Computed values

FeCo, slab model of the (110) surface, thickness ≈ 8 Å, Pt substituted for the outermost Fe by DFT (LDA) → density of states within about 0.2 eV of the Fermi level 1.184 states/eV per atom, spin polarisation near the Fermi level -68.78 %, largest spin moment on one atom 2.674 μB